Computed values

r2SCAN+rVV10 gives a Wulff-shaped particle of rock salt (Fm-3m) GaN (with water at a chemical potential of -1.5 eV from a free molecule's energy at 0 K, from bulk and surface energies alone) (remark: this method missed its lab check; rough under about 2 nm) an equivalent sphere diameter below which it is more stable than the wurtzite (P63mc) phase (at that phase's density) of 1.3 nm.